Formula, System, Functional, Remark, Result
"GaMe3 adsorbed on hydroxylated wurtzite ZnO(0001), with 5.6 bridging OH per nm²", "adsorbed without dissociation, 0.92/nm²", rev-vdW-DF2//r²SCAN+rVV10, "not checked against measurements; the slab has an unscreened polarization field; at best metastable, as a reacted form is lower in r2SCAN+rVV10; a bond of the surface opens", adsorption energy E_ads (negative = exothermic) -1.30 eV
"SF₆ adsorbed on clean Si(100)-(2×2), primitive cell, buckled dimers", "adsorbed without dissociation, 0.85/nm²", ωB97M-V//r²SCAN+rVV10, "the same calculation in r2SCAN+rVV10 missed its lab check; at best metastable, as a reacted form is lower in r2SCAN+rVV10", adsorption energy E_ads (negative = exothermic) -0.29 eV
acetic acid adsorbed on bare monoclinic HfO2(001), "coverage 0.95 per nm², intact", ωB97M-V//r²SCAN+rVV10, "the surface is metastable, as it has a lower form; at best metastable, as a reacted form is lower in r2SCAN+rVV10; a bond of the surface opens", adsorption energy E_ads (negative = exothermic) -2.97 eV
Ir(EtCp)(cod) adsorbed on Al/Ir-terminated IrAl(110), "cod: 1,5-cyclooctadiene", optB88-vdW//rev-vdW-DF2, the same calculation in rev-vdW-DF2 missed its lab check, "E_ads (negative if bound) -1.14 eV; E_form (ref. Ir(s), CH₄(g), H₂(g)) 14.24 eV"
SiBr₂* on Si-terminated TiSi(210) (cell axes b < c < a), -, optB88-vdW//rev-vdW-DF2, the same calculation in rev-vdW-DF2 missed its lab check, "E_ads (negative if bound) -2.65 eV; formation energy referenced to gas-phase HBr, SiH₄ and H₂ -2.92 eV"
benzene adsorbed on α-cristobalite SiO2(101) with 4.9 single silanols per nm², "adsorbed without dissociation, 0.61/nm²", r²SCAN+rVV10, this method missed its lab check, adsorption energy E_ads (negative = exothermic) -0.54 eV
"H₂S/Ti(0001), clean surface", "adsorbed without dissociation, 0.84/nm²", r²SCAN+rVV10, "this method missed its lab check; the slab's magnetism is unchecked; the slab's magnetism is probably much exaggerated; at best metastable, as a reacted form is lower in r2SCAN+rVV10", adsorption energy E_ads (negative = exothermic) -1.01 eV
Hf(NEt2)4 adsorbed on bare Cu(111), "adsorbed without dissociation, 0.67/nm²", rev-vdW-DF2, the same calculation in r2SCAN+rVV10 missed its lab check, adsorption energy E_ads (negative = exothermic) -1.27 eV
AlMe3 adsorbed on amorphous InGaZnO4 with 6.9 OH per nm², "adsorbed without dissociation, 0.86/nm²", RPA@PBEsol//r²SCAN+rVV10, "not checked against measurements; one small patch, and a learned potential made the glass; counts from the monomer, though the vapour can be largely dimers; the surface is metastable, as it has a lower form; at best metastable, as a reacted form is lower in r2SCAN+rVV10", adsorption energy E_ads (negative = exothermic) -1.59 eV
CH₂F₂* on Rh(111), -, rev-vdW-DF2, this method missed its lab check, "E_ads (negative if bound) -0.22 eV; formation energy referenced to gas-phase HF, CH₄ and H₂ 1.48 eV"
"TiCl4 adsorbed on hydroxylated α-Al2O3(0001), with 15.3 bridging OH per nm²", "coverage 0.73 per nm², intact", RPBE-D3//r²SCAN+rVV10, not checked against measurements, adsorption energy E_ads (negative = exothermic) -1.04 eV
"AlMe2Cl adsorbed on GaN(0001), with NH2 on three in four of the top Ga atoms and NH3 on the rest", "adsorbed without dissociation, 0.95/nm²", RPBE-D3//r²SCAN+rVV10, "not checked against measurements; the slab has an unscreened polarization field; counts from the monomer, though the vapour can be largely dimers", adsorption energy E_ads (negative = exothermic) -1.24 eV
Si₂H₆/β-Si₃N₄(0001) with 6.0 F nm⁻² and 6.0 NH nm⁻², "adsorbed without dissociation, 0.67/nm²", HSE06-D3//r²SCAN+rVV10, not checked against measurements, adsorption energy E_ads (negative = exothermic) -0.44 eV
"atomic F adsorbed on GaAs(100)-(2×2), ending in As dimers with one H each", coverage 0.78 per nm², HSE06-D3//r²SCAN+rVV10, "not checked against measurements; the program warned about an electronic state; a self-trapped state could be lower; the gap nearly closes, so it's sensitive to the cell and method", adsorption energy E_ads (negative = exothermic) -2.66 eV; adsorption energy relative to ½ F₂ -1.89 eV
Ru(EtCp)(dmpd) adsorbed on Ru(0001) precovered with 1.3 dmpd per nm², "1.59 nm² cell, dmpd: 2,4-dimethylpentadienyl", r²SCAN+rVV10//rev-vdW-DF2, the same calculation in rev-vdW-DF2 missed its lab check on clean surfaces, E_ads (negative if bound) -1.49 eV
"1,2,4-triazole adsorbed on W(110), with half a layer of O in threefold hollows (2×1)", "coverage 0.88 per nm², intact", vdW-DF2, "not checked against measurements; at best metastable, as a reacted form is lower in r2SCAN+rVV10", adsorption energy E_ads (negative = exothermic) -0.98 eV
CH₂NH on Al-terminated Al₃Ti(110), -, rev-vdW-DF2, this method missed its lab check, "E_ads (negative if bound) -1.59 eV; formation energy referenced to gas-phase CH₄, NH₃ and H₂ 0.82 eV"
CH₄* on Mo(110), -, rev-vdW-DF2, this method missed its lab check, E_ads (negative if bound) -0.12 eV
adsorbed Cl atom on RhAl(110) with mixed Al–Rh termination, -, r²SCAN+rVV10//rev-vdW-DF2, the same calculation in rev-vdW-DF2 missed its lab check, E_ads (negative if bound) -3.69 eV; energy of formation from HCl(g) and H₂(g) -1.42 eV
"Pt(MeCp)Me3 adsorbed on a free monolayer of MoS2, with one top S in 16 missing", "adsorbed without dissociation, 0.72/nm²", RPBE-D3//r²SCAN+rVV10, not checked against measurements; a bond of the surface opens, adsorption energy E_ads (negative = exothermic) -0.75 eV
trisilylamine adsorbed on bare anatase TiO2(101), "coverage 0.86 per nm², intact", r²SCAN+rVV10, "not checked against measurements; at best metastable, as a reacted form is lower in r2SCAN+rVV10", adsorption energy E_ads (negative = exothermic) -0.92 eV
HCHO adsorbed on Si-terminated PtSi(011) (axes b < a < c), -, RPBE//rev-vdW-DF2, the same calculation in rev-vdW-DF2 missed its lab check, "E_ads (negative if bound) -1.51 eV; formation energy referenced to gas-phase CH₄, H₂O and H₂ 0.86 eV"
Br* on clean RuAl(110), θ = 1.00 nm⁻², RPBE, the same calculation in r2SCAN+rVV10 missed its lab check, adsorption energy E_ads (negative = exothermic) -2.87 eV; adsorption energy relative to ½ Br₂ -1.75 eV
"Pt(MeCp)Me3 adsorbed on Ir(111), with a quarter layer of O in fcc hollows (2×2)", "adsorbed without dissociation, 0.98/nm²", r²SCAN+rVV10, not checked against measurements, adsorption energy E_ads (negative = exothermic) -1.45 eV